Compound & Space group & Case & experimental value & Theory & Remark & Work function Φ [eV] \\
\hline
MoReS4 & Pm, No. 6 & 2D form, layer count 1 & - & LDA+SOC & - & 4.79 \\
PtPdSi2 & Pmn21 & (100) surface, 3.5 Å film & - & PBEsol & - & 4.91 \\
TaN & - & (10-10) slab, about 7 Å thick, with ruthenium in place of the outermost tantalum & - & LDA & - & 4.94 \\
hcp Zn & - & (10-10) surface plane, t_film = 6.8 Å & Zn (P63/mmc): work function 4.33 eV (relatively uncertain value, photoemission) & PBEsol & - & 4.50 \\
Co & - & (0001) slab, about 14 Å thick, with silver in place of the outermost cobalt & - & PBE & - & 4.74 \\
hcp Ni & P6_3/mmc, No. 194 & (10-10) surface plane, t_film = 12.7 Å & Ni (Fm-3m): work function 5.01 eV (outgassed surface, photoelectric threshold) & PBEsol & - & 5.10 \\
rock-salt TiN & Fm-3m, No. 225 & (001) surface plane, t_film = 8.4 Å & TiN (Fm-3m): work function 4.5 eV (approximate value) & PBEsol & - & 2.83 \\
CoWP & Pnma, No. 62 & (001) surface plane, t_film = 13.4 Å & - & r2SCAN & - & 4.32 \\
TiCrCN & R3m, No. 160 & (11-20) surface plane, t_film = 7.4 Å & - & PBEsol & not the ground state & 3.99 \\
β-Sn & I41/amd & (110) surface, 8.2 Å film & Sn (β, tetragonal, I41/amd): work function 4.38 eV (photoelectric) & LDA & - & 4.61 \\
C49 TiSi2 & - & (001) surface plane, t_film = 3.6 Å & TiSi2 (Fddd): work function 3.95 eV & r2SCAN & - & 4.39 \\
Th2Cu & I4/mcm, No. 140 & (101) surface plane, t_film = 6.7 Å & - & r2SCAN & - & 3.18 \\
TaNbC2 & P-6m2 & (11-20) surface, 9.2 Å film & - & RPBE & - & 3.84 \\
TaGeSi & Fdd2, No. 43 & (010) surface plane, t_film = 4.4 Å & - & PBE & - & 4.37 \\
In & Im-3m & (001) surface, 13.3 Å film & In (I4/mmm): work function 4.1 eV (approximate) & r2SCAN & - & 3.91 \\
CoNiSi4 & C2/m & (110) surface, 10.8 Å film & - & PBE & - & 4.99 \\
Hf2GaSi & Pmn2_1, No. 31 & (100) surface plane, t_film = 5.6 Å & - & PBEsol & - & 4.24 \\
AuIn4 & Ccce, No. 68 & (001) surface plane, t_film = 9.6 Å & - & PBE+D3(BJ) & - & 3.85 \\
WSn2 & P6_222, No. 180 & (0001) surface plane, t_film = 5.0 Å & - & PBE & - & 4.37 \\
MnP-type CrP & Pnma & (010) surface, 4.5 Å film & - & PBEsol & doubtful & 4.73 \\
Pt3NiSi4 & P2_1/m, No. 11 & (010) surface plane, t_film = 8.8 Å & - & PBEsol & - & 4.97 \\
Ge & P6_3/mmc, No. 194 & (10-10) surface plane, t_film = 10.3 Å & Ge (diamond, Fd-3m): work function 5 eV & SCAN & doubtful: the cells may differ in a second way, such as a distortion that only some of them made, so their differences needn't come from the stated change & 4.29 \\
WSTe & - & Sb substituting for Te in a sheet, 25% Sb & - & PBE+D3(BJ) & doubtful & 5.53 \\
vacancy-ordered double perovskite Cs2MoCl6 & Fm-3m & (111) surface, 6.1 Å film & - & PBE & - & 4.98 \\